* In2GaP2Sb (space group I-4m2), at 2 GPa: PBEsol volume 25.4 Å³ per atom
* tetragonal InZrLu2O (space group P4/mmm, tetragonal): AM05 density of states within about 0.2 eV of the Fermi level 0.645 states/eV per atom